PBEsol + spin-orbit coupling gives Pt5ZnP (P4/mmm) a phonon energy below which half of the resistivity at 77 K lies of 9.7 meV.
r²SCAN gives As4 P1 S3 Sc8 (R$\bar{3}$m) a phonon energy below which half of the resistivity at 77 K lies of 22 meV.
r²SCAN predicts that Au1 Ge1 In2 Sr1 (I4mm) has a phonon energy below which half of the resistivity at 77 K lies of 7.6 meV.
r²SCAN gives Ni1 P1 Rh1 (P4/nmm) a phonon energy below which half of the resistivity at 77 K lies of 12 meV.
PBEsol + spin-orbit coupling predicts that B2 ScIr (Pm$\bar{3}$m) has a phonon energy below which half of the resistivity at 77 K lies of 12 meV.
r²SCAN predicts that Ta1 Te3 (Cmcm) has a phonon energy below which half of the resistivity at 77 K lies of 10 meV.
r²SCAN predicts that La1 Pt1 Si2 (Cmcm) has a phonon energy below which half of the resistivity at 77 K lies of 14 meV.
PBEsol + spin-orbit coupling predicts that Ir2 Si2 Y1 (I4/mmm) has a phonon energy below which half of the resistivity at 77 K lies of 16 meV.
r²SCAN predicts that Ba1 Pd1 Si1 (P2$_{1}$3) has a phonon energy below which half of the resistivity at 77 K lies of 10 meV.
r²SCAN gives BaNi2P4 (Immm) a phonon energy below which half of the resistivity at 77 K lies of 14 meV.
r²SCAN predicts that Ca1 Hg2 (P6/mmm) has a phonon energy below which half of the resistivity at 77 K lies of 4.6 meV.
PBEsol + spin-orbit coupling predicts that A15 V$_{3}$Ir has a phonon energy below which half of the resistivity at 77 K lies of 23 meV.
r²SCAN predicts that ScAl3 (P63/mmc) has a phonon energy below which half of the resistivity at 77 K lies of 15 meV.
r²SCAN gives Nb1 P1 Se1 (Immm) a phonon energy below which half of the resistivity at 77 K lies of 17 meV.
r²SCAN predicts that B1 Ni3 (Pnma) has a phonon energy below which half of the resistivity at 77 K lies of 17 meV.
PBEsol + spin-orbit coupling predicts that Sc2MgIr4Ga (P4/mmm) has a phonon energy below which half of the resistivity at 77 K lies of 13 meV.